Relaxed structures from a DFT study of these cases:
- Mg on Ga's site with added H near the interface of Si3N4 on the polar faces of GaN
- Mg on Ga's site near the interface of Si3N4 on the polar faces of GaN

They can include metastable forms and reference structures, such as a clean host or a free molecule. Learned potentials proposed many of the starting structures, and made any amorphous part.

A periodic cell (Ga74H22MgN146Si50), relaxed in r2SCAN:
293
Lattice="11.4786 0 0 -0.4415 11.4701 0 -0.2932 -0.2245 23.9293" pbc="T T T"
H 7.208 10.327 0.007
N 10.158 1.237 0.436
N 0.027 6.633 0.555
N 9.185 4.408 0.685
N 1.685 0.437 0.824
N 6.99 1.971 0.79
N 3.837 2.717 0.836
N 0.758 3.569 0.84
N 6.128 4.984 0.758
N 2.162 8.854 0.827
N 10.531 9.639 0.78
N 4.299 11.094 0.779
N 3.05 5.781 0.877
N 8.301 7.361 0.926
N 5.254 8.081 0.878
N 7.407 10.413 0.993
Ga 8.734 2.504 1.247
Ga 9.22 10.981 1.298
Ga 6.524 0.281 1.447
Ga 3.368 0.903 1.449
Ga 0.401 1.677 1.353
Ga 5.69 3.175 1.405
Ga 10.949 4.878 1.426
Ga 7.842 5.562 1.45
Ga 4.751 6.265 1.409
Ga 1.777 7.032 1.376
Ga 10.127 7.848 1.359
Ga 0.839 10.188 1.37
Ga 2.582 4.085 1.463
Ga 6.987 8.625 1.536
Ga 3.91 9.341 1.485
N 0.355 1.74 3.329
N 8.793 2.516 3.263
N 10.086 7.867 3.333
N 0.821 10.129 3.338
N 9.204 10.959 3.271
N 6.527 0.204 3.397
N 3.472 0.95 3.397
N 5.652 3.262 3.363
N 2.572 4 3.405
N 10.969 4.844 3.356
N 7.869 5.545 3.363
N 4.816 6.318 3.378
N 1.679 7.087 3.374
N 6.979 8.63 3.436
N 3.899 9.367 3.404
Ga 1.684 0.45 3.986
Ga 10.086 1.249 3.982
Ga 7.011 2.001 3.957
Ga 3.904 2.731 4.027
Ga 0.809 3.502 3.991
Ga 9.203 4.275 3.98
Ga 6.102 5.028 4.019
Ga 3.031 5.8 3.976
Ga -0.079 6.627 4.002
Ga 8.304 7.337 4.008
Ga 5.218 8.089 4.049
Ga 2.114 8.87 4.018
Ga 10.529 9.696 3.964
Ga 7.451 10.433 3.995
Ga 4.34 11.159 4.05
N 10.089 1.272 5.947
N 7.008 1.984 5.928
N 0.844 3.462 5.945
N 9.218 4.282 5.932
N 3.068 5.774 5.94
N 8.201 7.316 5.907
N 10.551 9.804 5.877
N 1.716 0.454 5.957
N 3.913 2.732 5.976
N 6.118 5.006 5.959
N 0.066 6.449 5.98
N 5.183 8.097 5.983
N 2.122 8.871 5.968
N 7.453 10.414 5.951
N 4.346 11.158 5.995
Ga 6.562 0.206 6.597
Ga 3.457 0.964 6.625
Ga 0.395 1.698 6.622
Ga 8.75 2.505 6.589
Ga 5.676 3.234 6.596
Ga 2.597 4.005 6.605
Ga 10.995 4.656 6.605
Ga 7.877 5.559 6.563
Ga 4.816 6.286 6.598
Ga 1.837 7.075 6.606
Mg 9.836 8.142 6.605
Ga 6.949 8.622 6.564
Ga 3.882 9.382 6.614
Ga 0.8 10.157 6.617
Ga 9.214 10.973 6.593
H 11.103 6.86 6.799
N 8.763 2.495 8.542
N 5.673 3.231 8.548
N 11.002 4.778 8.544
N 7.887 5.56 8.504
N 4.799 6.283 8.546
N 1.732 7.079 8.538
N 7.002 8.622 8.515
N 6.552 0.19 8.559
N 3.453 0.963 8.581
N 0.396 1.719 8.597
N 2.585 4.012 8.562
N 10.127 7.897 8.588
N 3.896 9.353 8.553
N 0.825 10.146 8.594
N 9.22 10.908 8.563
Ga 9.208 4.298 9.135
Ga 8.352 7.349 9.128
Ga 5.241 8.078 9.143
Ga 10.092 1.222 9.198
Ga 6.999 1.973 9.193
Ga 3.906 2.743 9.223
Ga 6.139 5.011 9.162
Ga 3.027 5.79 9.208
Ga -0.049 6.601 9.162
Ga 2.138 8.857 9.228
Ga 7.451 10.392 9.182
Ga 4.325 11.137 9.18
Ga 1.715 0.435 9.288
Ga 0.844 3.502 9.252
Ga 10.554 9.667 9.289
N 8.346 7.369 11.045
N 10.07 1.238 11.138
N 9.206 4.336 11.058
N 6.149 4.978 11.113
N -0.045 6.621 11.075
N 5.251 8.042 11.079
N 4.284 11.087 11.115
N 7 1.954 11.16
N 3.903 2.75 11.177
N 0.836 3.518 11.246
N 3.015 5.794 11.151
N 2.15 8.825 11.184
N 7.437 10.388 11.154
N 1.726 0.422 11.271
N 10.562 9.741 11.329
Ga 6.484 0.148 11.717
Ga 8.78 2.559 11.702
Ga 10.969 4.856 11.665
Ga 7.877 5.617 11.723
Ga 4.807 6.246 11.709
Ga 10.098 7.891 11.73
Ga 7.004 8.582 11.706
Ga 5.675 3.211 11.78
Ga 1.687 7.043 11.827
Ga 3.937 9.276 11.753
Ga 3.498 0.957 11.868
Ga 0.357 1.702 11.859
Ga 2.612 4.044 11.93
Ga 9.134 10.994 11.87
Ga 0.933 10.097 12.016
H 3.775 1.115 13.45
H 0.211 1.512 13.396
N 6.108 -0.016 13.549
N 8.95 2.944 13.555
N 10.798 5.192 13.595
N 8.086 5.769 13.64
N 5.019 6.095 13.605
N 10.003 7.812 13.631
N 6.989 8.277 13.597
N 1.41 7.118 13.747
N 4.065 8.673 13.747
N 2.956 4.268 13.803
N 9.03 -0.015 13.935
N 5.584 3.126 13.868
H -0.011 4.527 14.016
N 1.574 9.806 13.963
H 6.556 3.374 14.092
Si 9.153 4.565 14.088
H 4.269 9.611 14.127
Si 8.407 7.414 14.151
Si 5.502 7.603 14.198
Si -0.213 6.83 14.269
Si 4.562 4.641 14.359
H 0.451 2.65 14.457
Si 2.39 8.328 14.486
H 9.329 10.957 14.483
Si 5.6 1.316 14.575
Si 6.964 11.162 14.62
Si 8.838 1.704 14.713
N 0.556 3.389 15.158
N 7.258 1.362 15.28
Si 2.179 3.896 15.271
Si 0.899 10.588 15.255
N 1.524 0.796 15.506
N 10.674 10.633 15.68
N 9.206 4.318 15.755
N 4.658 0.446 15.906
N 10.099 1.826 15.912
N 3.371 2.728 15.851
N 5.699 7.638 15.91
N 8.475 7.852 15.859
N 6.594 10.163 15.93
N -0.382 6.781 16.019
N 4.715 4.822 16.09
Si 10.617 3.449 16.179
N 2.81 8.033 16.175
Si -0.1 0.794 16.283
Si 3.023 1.166 16.282
H 9.048 5.108 16.366
N 1.958 5.246 16.4
Si 7.044 8.578 16.445
Si 9.81 7.576 16.901
Si 4.381 7.918 16.905
N 1.294 10.02 16.899
Si 5.276 10.854 16.921
Si 4.542 3.331 16.983
H 6.426 2.049 17.064
Si 3.453 5.384 17.204
Si 0.506 5.743 17.157
Si -0.359 10.188 17.302
N 4.254 9.567 17.535
N 11.078 4.2 17.618
Si 2.516 9.158 17.606
N 5.7 2.35 17.72
H 6.815 6.037 17.841
N 2.593 1.343 17.929
N 10.308 8.906 17.944
N -0.141 0.307 18.006
N 9.402 6.426 18.092
N 4.069 6.688 18.105
N 6.86 0.11 18.174
N 3.501 3.992 18.2
N 7.092 8.757 18.157
H 2.046 0.603 18.343
H 8.749 2.13 18.65
N 0.611 6.738 18.594
Si 7.931 5.982 18.798
Si 2.673 2.723 18.937
Si 7.377 10.35 18.883
N 9.647 2.196 19.123
Si 10.066 3.877 19.056
Si 5.92 1.265 19.152
N 8.359 4.416 19.338
N 2.111 8.842 19.341
Si 10.367 0.676 19.421
Si 10.571 6.503 19.376
N 8.984 10.662 19.507
Si 10.115 9.287 19.647
Si 6.507 8.116 19.723
Si 4.281 6.268 19.829
Si 1.609 7.261 19.948
N 4.981 -0.073 19.952
N 1.3 3.022 19.967
N 3.814 2.293 20.122
N 10.931 4.969 20.081
N 5.433 4.894 20.169
N 2.57 5.853 20.279
N 7.503 6.852 20.251
N 9.905 7.762 20.321
N 4.899 7.915 20.277
N 6.644 9.746 20.32
N 6.403 2.465 20.371
Si 7.119 4.028 20.439
N 2.144 0.314 20.511
Si 1.127 4.647 20.618
N -0.024 9.882 20.602
Si 1.721 10.058 20.587
Si 3.779 0.734 20.797
Si 4.898 3.36 20.755
Si 4.785 9.73 20.805
N 10.991 0.931 21.137
Si 1.132 1.593 21.057
H -0.385 10.694 21.118
Si 8.699 7.367 21.473
H 0.169 8.23 21.528
N 0.709 7.365 21.571
N 3.142 9.873 21.679
Si 7.266 10.09 21.917
N 8.366 0.283 22.142
N 7.367 4.297 22.176
N 0.776 4.829 22.329
N 8.212 8.742 22.322
N 4.517 3.635 22.412
N 9.55 6.024 22.368
N 5.534 10.144 22.406
H 7.564 0.82 22.496
N 4.08 0.937 22.473
Si 9.804 1.258 22.496
N 1.675 2.3 22.54
N 10.123 3.033 22.517
H 5.499 6.119 22.558
Si -0.161 6.237 22.657
Si 8.972 4.394 22.838
Si 5.787 4.721 22.938
Si 3.429 2.404 23.045
Si 0.38 3.351 23.046
Si 4.053 10.825 22.959
H 1.928 8.611 23.734
H 10.159 9.385 23.688
H 7.966 7.291 23.844
H 4.99 7.907 23.787

A periodic cell (Ga74H22MgN146Si50), relaxed in r2SCAN:
293
Lattice="11.4786 0 0 -0.4415 11.4701 0 -0.2932 -0.2245 23.9293" pbc="T T T"
H 7.233 10.33 0.013
N 10.157 1.224 0.442
N 0.026 6.622 0.553
N 9.178 4.392 0.677
N 1.682 0.424 0.831
N 6.988 1.959 0.793
N 3.834 2.706 0.838
N 0.761 3.553 0.832
N 6.125 4.973 0.757
N 3.059 5.763 0.847
N 2.164 8.852 0.817
N 10.53 9.619 0.803
N 4.298 11.087 0.782
N 8.308 7.35 0.941
N 5.253 8.072 0.878
N 7.412 10.407 1.003
Ga 8.732 2.489 1.252
Ga 1.792 7.022 1.347
Ga 9.227 10.967 1.317
Ga 0.4 1.667 1.36
Ga 5.687 3.164 1.406
Ga 10.945 4.856 1.407
Ga 7.84 5.546 1.445
Ga 4.749 6.255 1.408
Ga 10.135 7.829 1.395
Ga 0.839 10.175 1.381
Ga 6.522 0.271 1.453
Ga 3.365 0.894 1.455
Ga 2.58 4.079 1.463
Ga 6.986 8.617 1.532
Ga 3.909 9.333 1.489
N 0.352 1.723 3.337
N 8.79 2.494 3.269
N 10.963 4.798 3.318
N 1.714 7.085 3.325
N 9.21 10.937 3.293
N 6.526 0.193 3.404
N 3.466 0.94 3.405
N 5.646 3.248 3.365
N 2.566 3.995 3.405
N 7.861 5.519 3.357
N 4.817 6.311 3.377
N 10.099 7.828 3.375
N 6.975 8.622 3.433
N 3.897 9.362 3.407
N 0.814 10.117 3.353
Ga 1.679 0.439 3.997
Ga 10.085 1.231 3.999
Ga 7.007 1.99 3.962
Ga 3.895 2.725 4.028
Ga 0.803 3.488 3.999
Ga 9.206 4.259 3.978
Ga 6.093 5.014 4.018
Ga 3.032 5.798 3.982
Ga -0.005 6.543 3.987
Ga 8.276 7.309 3.986
Ga 2.113 8.856 4.021
Ga 10.532 9.674 3.986
Ga 7.45 10.422 4.006
Ga 5.214 8.082 4.054
Ga 4.338 11.152 4.057
N 7.004 1.982 5.934
N 9.214 4.272 5.931
N 3.047 5.791 5.944
N 0.04 6.464 5.907
N 8.19 7.295 5.902
N 10.533 9.696 5.941
N 1.695 0.446 5.971
N 10.085 1.227 5.966
N 3.898 2.731 5.978
N 0.819 3.47 5.954
N 6.097 5.003 5.959
N 5.194 8.101 5.988
N 2.115 8.872 5.973
N 7.452 10.412 5.962
N 4.34 11.157 6.002
Mg 10.074 7.765 6.145
Ga 6.559 0.204 6.598
Ga 3.444 0.962 6.623
Ga 0.38 1.711 6.628
Ga 8.759 2.496 6.585
Ga 5.664 3.231 6.592
Ga 2.578 4.018 6.593
Ga 10.998 4.76 6.577
Ga 7.859 5.539 6.55
Ga 4.793 6.296 6.593
Ga 1.726 7.066 6.577
Ga 6.979 8.619 6.56
Ga 3.875 9.372 6.611
Ga 0.789 10.146 6.63
Ga 9.22 10.907 6.618
H 10.268 8.516 7.85
N 8.757 2.517 8.542
N 5.67 3.248 8.547
N 10.995 4.81 8.54
N 7.887 5.586 8.497
N 4.796 6.3 8.546
N 1.732 7.105 8.53
N 6.988 8.65 8.515
N 6.551 0.205 8.565
N 3.453 0.98 8.582
N 0.39 1.738 8.608
N 2.579 4.029 8.558
N 3.887 9.371 8.556
N 0.81 10.167 8.624
N 9.223 10.924 8.599
N 10.129 7.99 8.711
Ga 9.208 4.32 9.126
Ga -0.015 6.604 9.135
Ga 8.299 7.378 9.114
Ga 5.228 8.096 9.139
Ga 10.081 1.255 9.204
Ga 6.993 1.99 9.191
Ga 3.901 2.765 9.218
Ga 0.836 3.527 9.242
Ga 6.133 5.028 9.156
Ga 3.023 5.809 9.196
Ga 2.134 8.875 9.233
Ga 7.447 10.413 9.198
Ga 4.322 11.152 9.178
Ga 1.723 0.467 9.294
Ga 10.576 9.821 9.455
N 8.352 7.393 11.03
N 10.063 1.258 11.148
N 9.2 4.356 11.052
N 6.146 4.999 11.108
N 3.006 5.816 11.144
N -0.06 6.652 11.055
N 5.249 8.059 11.078
N 4.279 11.105 11.117
N 6.995 1.972 11.16
N 3.9 2.773 11.175
N 0.829 3.542 11.242
N 2.144 8.848 11.193
N 7.437 10.407 11.17
N 1.727 0.446 11.284
N 10.56 9.784 11.418
Ga 6.477 0.166 11.719
Ga 8.773 2.582 11.7
Ga 10.962 4.882 11.654
Ga 7.875 5.638 11.715
Ga 4.8 6.262 11.705
Ga 10.094 7.911 11.747
Ga 7.001 8.599 11.708
Ga 5.673 3.232 11.778
Ga 1.678 7.063 11.821
Ga 3.936 9.293 11.755
Ga 3.501 0.983 11.867
Ga 0.352 1.728 11.861
Ga 2.605 4.066 11.926
Ga 9.11 11.036 11.926
Ga 0.954 10.128 12.058
H 0.205 1.53 13.397
N 6.103 -0.008 13.549
H 3.801 1.141 13.454
N 8.942 2.956 13.555
N 10.795 5.204 13.587
N 8.082 5.78 13.633
N 5.012 6.104 13.602
N 9.997 7.819 13.64
N 6.985 8.283 13.596
N 1.402 7.132 13.744
N 4.061 8.682 13.748
N 2.949 4.278 13.801
N 9.024 -0.002 13.948
N 5.578 3.14 13.864
H -0.014 4.536 14.003
N 1.58 9.82 13.978
H 6.549 3.385 14.093
Si 9.15 4.577 14.083
H 4.265 9.619 14.132
Si 8.4 7.421 14.155
Si 5.496 7.61 14.198
Si -0.216 6.837 14.273
Si 4.556 4.65 14.357
H 0.443 2.658 14.454
Si 2.389 8.334 14.49
H 9.321 10.972 14.501
Si 5.579 1.325 14.568
Si 6.953 11.177 14.627
Si 8.825 1.723 14.72
N 0.549 3.398 15.153
N 7.244 1.375 15.28
Si 2.173 3.903 15.268
Si 0.893 10.595 15.267
N 1.513 0.803 15.51
N 10.666 10.639 15.684
N 3.365 2.731 15.846
N 9.203 4.33 15.75
N 4.648 0.447 15.904
N 10.091 1.835 15.914
N 5.692 7.644 15.909
N 8.467 7.856 15.862
N 6.586 10.169 15.93
N -0.387 6.785 16.021
N 4.707 4.827 16.088
Si 10.612 3.458 16.176
N 2.803 8.035 16.176
Si -0.11 0.801 16.288
Si 3.015 1.171 16.281
H 9.043 5.116 16.366
N 1.951 5.25 16.399
Si 7.036 8.583 16.446
Si 9.804 7.58 16.904
Si 4.375 7.92 16.907
N 1.286 10.023 16.905
Si 5.266 10.858 16.922
Si 4.536 3.334 16.981
H 6.418 2.05 17.062
Si 3.446 5.387 17.205
Si 0.5 5.746 17.159
Si -0.368 10.193 17.307
N 4.246 9.569 17.535
N 11.072 4.203 17.617
Si 2.508 9.159 17.61
N 5.691 2.35 17.718
H 6.809 6.038 17.837
N 2.587 1.345 17.928
N 10.3 8.909 17.947
N -0.15 0.311 18.009
N 9.395 6.427 18.092
N 4.063 6.689 18.105
N 6.852 0.112 18.175
N 3.493 3.993 18.197
N 7.084 8.759 18.157
H 2.046 0.602 18.343
N 0.603 6.739 18.595
H 8.736 2.13 18.662
Si 7.924 5.982 18.796
Si 2.668 2.723 18.937
Si 7.369 10.352 18.886
N 9.639 2.196 19.125
Si 10.059 3.877 19.055
Si 5.909 1.265 19.152
N 8.351 4.415 19.334
N 2.106 8.839 19.342
Si 10.358 0.676 19.426
Si 10.564 6.502 19.378
N 8.976 10.662 19.508
Si 6.5 8.115 19.724
Si 10.107 9.287 19.652
Si 4.275 6.266 19.829
N 4.974 -0.077 19.952
N 1.294 3.018 19.965
Si 1.603 7.258 19.95
N 3.811 2.288 20.118
N 10.924 4.967 20.08
N 5.425 4.89 20.166
N 7.496 6.85 20.25
N 2.563 5.85 20.277
N 9.896 7.76 20.323
N 4.893 7.913 20.277
N 6.638 9.744 20.322
N 6.398 2.463 20.368
Si 7.112 4.027 20.435
N 2.14 0.309 20.507
Si 1.121 4.644 20.618
N -0.03 9.879 20.603
Si 1.716 10.054 20.589
Si 3.774 0.73 20.797
Si 4.893 3.357 20.755
Si 4.778 9.727 20.808
N 10.987 0.925 21.137
Si 1.128 1.587 21.054
H -0.389 10.692 21.12
Si 8.691 7.361 21.475
H 0.162 8.224 21.53
N 0.701 7.358 21.57
N 3.135 9.867 21.681
Si 7.258 10.084 21.921
N 8.361 0.276 22.146
N 7.36 4.291 22.171
N 0.768 4.821 22.326
N 8.203 8.735 22.325
N 4.512 3.628 22.411
N 9.542 6.016 22.366
N 5.527 10.139 22.407
H 7.561 0.815 22.5
N 4.076 0.931 22.472
Si 9.801 1.248 22.503
N 1.675 2.292 22.534
N 10.12 3.023 22.516
H 5.493 6.112 22.558
Si -0.169 6.229 22.658
Si 8.966 4.383 22.833
Si 5.781 4.714 22.939
Si 3.425 2.396 23.047
Si 0.379 3.34 23.042
Si 4.048 10.82 22.963
H 1.931 8.635 23.724
H 10.154 9.356 23.712
H 4.985 7.9 23.787
H 7.99 7.282 23.858

A periodic cell (Ga74H22MgN146Si50), relaxed in HSE06:
293
Lattice="11.4786 0 0 -0.4415 11.4701 0 -0.2932 -0.2245 23.9293" pbc="T T T"
H 7.237 10.322 0.013
N 10.164 1.22 0.441
N 0.028 6.619 0.545
N 9.183 4.39 0.672
N 1.687 0.42 0.849
N 6.994 1.955 0.811
N 3.84 2.703 0.834
N 0.767 3.549 0.827
N 6.13 4.969 0.752
N 2.168 8.85 0.822
N 10.535 9.616 0.81
N 4.305 11.081 0.775
N 3.063 5.76 0.865
N 8.315 7.348 0.941
N 5.259 8.069 0.884
N 7.417 10.401 1
Ga 8.739 2.486 1.253
Ga 1.793 7.019 1.347
Ga 9.23 10.964 1.319
Ga 0.405 1.666 1.36
Ga 5.691 3.163 1.406
Ga 10.951 4.853 1.399
Ga 7.845 5.544 1.44
Ga 4.756 6.251 1.411
Ga 10.14 7.825 1.398
Ga 0.843 10.172 1.389
Ga 6.528 0.264 1.454
Ga 3.374 0.891 1.453
Ga 2.584 4.073 1.463
Ga 6.992 8.613 1.536
Ga 3.914 9.33 1.49
N 0.355 1.721 3.338
N 8.797 2.492 3.27
N 10.968 4.795 3.312
N 1.717 7.082 3.326
N 9.213 10.934 3.295
N 6.531 0.187 3.405
N 3.474 0.936 3.404
N 5.65 3.245 3.365
N 2.57 3.989 3.405
N 7.865 5.515 3.353
N 4.823 6.307 3.379
N 10.103 7.823 3.379
N 6.98 8.618 3.436
N 3.902 9.359 3.409
N 0.818 10.113 3.358
Ga 1.685 0.437 3.994
Ga 10.09 1.228 4
Ga 7.012 1.986 3.958
Ga 3.9 2.721 4.027
Ga 0.806 3.485 3.998
Ga 9.212 4.256 3.976
Ga 6.098 5.01 4.019
Ga 3.036 5.793 3.978
Ga 0 6.537 3.986
Ga 8.28 7.303 3.985
Ga 2.118 8.851 4.023
Ga 10.536 9.672 3.987
Ga 7.454 10.418 4.009
Ga 5.219 8.078 4.055
Ga 4.343 11.148 4.058
N 7.009 1.977 5.933
N 9.218 4.268 5.93
N 3.051 5.787 5.943
N 0.043 6.46 5.906
N 8.196 7.29 5.902
N 10.537 9.692 5.941
N 1.699 0.442 5.97
N 10.088 1.222 5.966
N 3.903 2.727 5.978
N 0.823 3.467 5.954
N 6.102 4.999 5.959
N 5.199 8.096 5.99
N 2.12 8.866 5.974
N 7.457 10.406 5.964
N 4.345 11.152 6.003
Mg 10.08 7.763 6.13
Ga 6.564 0.199 6.598
Ga 3.449 0.957 6.622
Ga 0.384 1.707 6.625
Ga 8.763 2.491 6.583
Ga 5.669 3.226 6.59
Ga 2.582 4.013 6.59
Ga 11.001 4.757 6.577
Ga 7.865 5.535 6.552
Ga 4.797 6.291 6.592
Ga 1.729 7.06 6.577
Ga 6.985 8.613 6.562
Ga 3.88 9.367 6.612
Ga 0.794 10.141 6.628
Ga 9.224 10.902 6.619
H 10.264 8.499 7.852
N 8.761 2.511 8.541
N 5.674 3.242 8.546
N 10.998 4.805 8.541
N 7.891 5.58 8.499
N 4.8 6.294 8.546
N 1.734 7.098 8.53
N 6.993 8.644 8.518
N 6.556 0.199 8.566
N 3.458 0.973 8.581
N 0.393 1.733 8.606
N 2.583 4.024 8.556
N 3.891 9.364 8.557
N 0.812 10.16 8.622
N 9.227 10.918 8.601
N 10.131 7.984 8.717
Ga 9.212 4.314 9.126
Ga -0.013 6.598 9.137
Ga 8.303 7.371 9.118
Ga 5.232 8.089 9.139
Ga 10.085 1.25 9.201
Ga 6.997 1.985 9.189
Ga 3.905 2.759 9.215
Ga 0.841 3.522 9.238
Ga 6.136 5.022 9.155
Ga 3.027 5.803 9.195
Ga 2.137 8.869 9.23
Ga 7.45 10.408 9.2
Ga 4.328 11.146 9.179
Ga 1.726 0.46 9.289
Ga 10.58 9.813 9.454
N 8.354 7.386 11.034
N 10.066 1.252 11.145
N 9.205 4.349 11.053
N 6.15 4.99 11.109
N 3.01 5.811 11.145
N -0.057 6.646 11.057
N 5.253 8.05 11.08
N 4.286 11.096 11.118
N 6.998 1.967 11.159
N 3.903 2.766 11.173
N 0.835 3.538 11.237
N 2.147 8.842 11.191
N 7.439 10.401 11.174
N 1.729 0.437 11.275
N 10.562 9.778 11.416
Ga 6.481 0.163 11.721
Ga 8.777 2.576 11.699
Ga 10.966 4.875 11.653
Ga 7.879 5.63 11.716
Ga 4.804 6.254 11.707
Ga 10.096 7.904 11.748
Ga 7.004 8.591 11.711
Ga 0.358 1.723 11.85
Ga 5.674 3.224 11.776
Ga 1.68 7.059 11.821
Ga 3.938 9.283 11.752
Ga 3.503 0.974 11.861
Ga 2.611 4.06 11.923
Ga 9.115 11.032 11.922
Ga 0.957 10.122 12.053
H 3.771 1.125 13.45
H 0.215 1.525 13.393
N 6.113 0.011 13.555
N 8.948 2.951 13.553
N 10.803 5.196 13.588
N 8.089 5.77 13.632
N 5.019 6.09 13.604
N 9.996 7.807 13.64
N 6.986 8.269 13.598
N 1.399 7.133 13.744
N 4.062 8.67 13.747
N 2.952 4.276 13.802
N 5.58 3.129 13.874
N 9.029 0.002 13.953
H -0.011 4.531 14.008
N 1.581 9.816 13.977
H 6.548 3.381 14.096
Si 9.161 4.571 14.08
H 4.269 9.602 14.133
Si 8.401 7.407 14.157
Si 5.497 7.598 14.197
Si -0.217 6.83 14.272
Si 4.554 4.64 14.362
H 0.458 2.652 14.465
Si 2.389 8.332 14.489
H 9.325 10.979 14.507
Si 5.602 1.336 14.584
Si 6.959 11.184 14.632
Si 8.839 1.724 14.723
N 0.56 3.395 15.158
N 7.26 1.377 15.292
Si 2.181 3.907 15.273
Si 0.903 10.594 15.268
N 1.526 0.8 15.514
N 9.213 4.321 15.745
N 10.678 10.643 15.683
N 3.371 2.737 15.846
N 4.66 0.46 15.905
N 10.108 1.835 15.912
N 5.695 7.642 15.907
N 8.468 7.849 15.862
N 6.59 10.17 15.929
N -0.389 6.779 16.019
N 4.703 4.826 16.092
Si 10.622 3.457 16.174
N 2.807 8.034 16.176
Si -0.094 0.8 16.288
Si 3.026 1.175 16.282
H 9.05 5.104 16.363
N 1.95 5.249 16.406
Si 7.038 8.582 16.44
Si 9.807 7.575 16.902
Si 4.38 7.922 16.904
N 1.29 10.02 16.903
Si 5.273 10.861 16.921
Si 4.534 3.334 16.985
H 6.412 2.042 17.065
Si 3.445 5.388 17.207
Si 0.494 5.744 17.159
Si -0.362 10.192 17.304
N 4.247 9.571 17.524
N 11.072 4.207 17.616
Si 2.514 9.155 17.604
N 5.686 2.345 17.718
H 6.814 6.045 17.842
N 2.591 1.352 17.925
N 10.304 8.906 17.939
N -0.142 0.308 18.007
N 9.403 6.423 18.093
N 4.065 6.692 18.104
N 6.845 0.113 18.175
N 3.499 3.997 18.204
N 7.084 8.762 18.153
H 2.049 0.609 18.338
N 0.605 6.74 18.59
H 8.737 2.137 18.694
Si 7.932 5.984 18.798
Si 2.678 2.721 18.94
Si 7.368 10.354 18.879
N 9.655 2.202 19.121
Si 10.065 3.883 19.052
Si 5.899 1.269 19.152
N 8.359 4.419 19.338
N 2.114 8.836 19.335
Si 10.368 0.677 19.423
Si 10.57 6.505 19.379
N 8.979 10.665 19.497
Si 10.109 9.289 19.64
Si 6.505 8.116 19.718
Si 4.279 6.268 19.824
Si 1.605 7.256 19.94
N 4.981 -0.081 19.951
N 1.308 3.023 19.968
N 3.828 2.276 20.111
N 10.935 4.97 20.077
N 5.429 4.893 20.174
N 7.5 6.85 20.248
N 2.567 5.853 20.272
N 9.896 7.766 20.319
N 4.899 7.916 20.269
N 6.644 9.744 20.316
N 6.403 2.47 20.361
Si 7.113 4.037 20.434
N 2.144 0.309 20.5
Si 1.129 4.649 20.615
N -0.023 9.88 20.585
Si 1.722 10.054 20.575
Si 3.777 0.718 20.798
Si 4.9 3.352 20.754
Si 4.786 9.731 20.8
Si 1.136 1.59 21.05
N 10.996 0.923 21.137
H -0.379 10.693 21.101
Si 8.692 7.361 21.47
H 0.151 8.211 21.5
N 0.695 7.351 21.55
N 3.144 9.878 21.667
Si 7.266 10.08 21.914
N 8.374 0.267 22.148
N 7.364 4.291 22.169
N 0.772 4.819 22.323
N 8.201 8.73 22.323
N 4.517 3.619 22.408
N 9.544 6.013 22.359
N 5.534 10.138 22.398
H 7.572 0.811 22.482
N 4.077 0.927 22.471
Si 9.811 1.244 22.505
N 1.681 2.291 22.532
N 10.126 3.018 22.517
H 5.487 6.104 22.556
Si -0.171 6.224 22.647
Si 8.971 4.38 22.83
Si 5.785 4.708 22.933
Si 3.429 2.393 23.043
Si 0.383 3.338 23.037
Si 4.057 10.818 22.955
H 1.933 8.636 23.732
H 10.162 9.354 23.721
H 4.994 7.895 23.795
H 8 7.285 23.861
